According to r²SCAN, VW4Mo (P-3m1) has an average atomic basin volume of vanadium from Bader analysis of 10.2 Å3, an average atomic basin volume of tungsten from Bader analysis of 16.8 Å3 and an average atomic basin volume of molybdenum from Bader analysis of 15.3 Å3. At the r²SCAN+U level, (VO)3(AsO4)2·2H2O (P-1) shows an average atomic basin volume of vanadium from Bader analysis of 7.1 Å3, an average atomic basin volume of hydrogen from Bader analysis of 1.7 Å3, an average atomic basin volume of arsenic from Bader analysis of 7.6 Å3 and an average atomic basin volume of oxygen from Bader analysis of 14.6 Å3. At the r²SCAN+rVV10 level, TcCs2Br5F (I4mm) shows an average atomic basin volume of cesium from Bader analysis of 37.5 Å3, an average atomic basin volume of technetium from Bader analysis of 13.2 Å3, an average atomic basin volume of bromine from Bader analysis of 35.9 Å3 and an average atomic basin volume of fluorine from Bader analysis of 19.2 Å3. According to r²SCAN, the Mn-Fe-Ni compound MnFeNi4 (C2/m) has an average atomic basin volume of manganese from Bader analysis of 10.4 Å3, an average atomic basin volume of iron from Bader analysis of 10.5 Å3 and an average atomic basin volume of nickel from Bader analysis of 11.7 Å3. According to r²SCAN, HgAgPO4 (Fdd2) has an average atomic basin volume of silver from Bader analysis of 18.9 Å3, an average atomic basin volume of mercury from Bader analysis of 18.9 Å3, an average atomic basin volume of phosphorus from Bader analysis of 2.9 Å3 and an average atomic basin volume of oxygen from Bader analysis of 13.8 Å3. At the r²SCAN level, SiO2 (C2/m) shows an average atomic basin volume of silicon from Bader analysis of 2.7 Å3 and an average atomic basin volume of oxygen from Bader analysis of 18.4 Å3. According to r²SCAN+U+rVV10, K3NaFeCl6 (potassium sodium iron chloride) (C2/c) has an average atomic basin volume of potassium from Bader analysis of 20.5 Å3, an average atomic basin volume of sodium from Bader analysis of 9.4 Å3, an average atomic basin volume of iron from Bader analysis of 10.9 Å3 and an average atomic basin volume of chlorine from Bader analysis of 32.3 Å3. According to r²SCAN, the Cr-Fe-Rh compound Cr2FeRh9 (P4/mmm) has an average atomic basin volume of chromium from Bader analysis of 9.6 Å3, an average atomic basin volume of iron from Bader analysis of 9.9 Å3 and an average atomic basin volume of rhodium from Bader analysis of 14.8 Å3.